## NbO (Pm3̄m), applied [001]–[110] shear of +6.75%
OFR2 results
density of states within about 0.2 eV of the Fermi level: 0.398 states/eV per atom
energy relative to the unstrained cell: 19.98 meV/atom
shear stress: 7.594 GPa

## Pd2PtSn4 (C2/m), on the lattice of Pd2NiSn4
r2SCAN meta-GGA results
density of states within about 0.2 eV of the Fermi level: 0.338 states/eV per atom

## NdCo₂Cd (Pmma)
DFT (PBEsol) results
remark: 4f moments left out
density of states within about 0.2 eV of the Fermi level: 1.120 states/eV per atom
spin polarisation near the Fermi level: -42.12 %
largest spin moment on one atom: 1.404 μB

## TaTiIr₆ (P6̄m2)
r2SCAN meta-GGA results
density of states within about 0.2 eV of the Fermi level: 0.565 states/eV per atom

## Pt₄CuZn₃ (I4/mmm)
r2SCAN meta-GGA results
density of states within about 0.2 eV of the Fermi level: 0.259 states/eV per atom

## CeIrAl₄Ga₂ (P4/mmm)
DFT (PBEsol) results
density of states within about 0.2 eV of the Fermi level: 0.904 states/eV per atom

## HfZrTa₂NbC₅ (Imm2)
LAK results
density of states within about 0.2 eV of the Fermi level: 0.287 states/eV per atom

## Cu₂InGa₄ (C2/m), under biaxial strain of -3% in the (100) plane
vdW-DF-cx results
density of states within about 0.2 eV of the Fermi level: 0.317 states/eV per atom

## Ti₂CoAl₅ (C2/m)
DFT (PBEsol) results
density of states within about 0.2 eV of the Fermi level: 0.648 states/eV per atom
shear modulus (Hill average): 61.71 GPa
Young's modulus (Hill average): 158.3 GPa
Poisson's ratio (Hill average): 0.282
longitudinal speed of sound in a polycrystal: 7.083 km/s
transverse speed of sound in a polycrystal: 3.901 km/s

## Sc₃HfAg₄ (P4/mmm)
vdW-DF results
density of states within about 0.2 eV of the Fermi level: 1.092 states/eV per atom

## B2 RuAl (Pm3̄m)
HSE06 hybrid DFT results
density of states within about 0.2 eV of the Fermi level: 0.627 states/eV per atom
mean Fermi velocity: 6.757 10⁵ m/s

## YRh₂Zn₃ (P6/mmm)
r²SCAN+rVV10 results
density of states within about 0.2 eV of the Fermi level: 0.522 states/eV per atom